{"compound": "Sn4N5 (tin nitride)", "space_group": "C2/m, no. 12", "method": "HSE06", "cell volume per atom [Å^3/atom]": 13}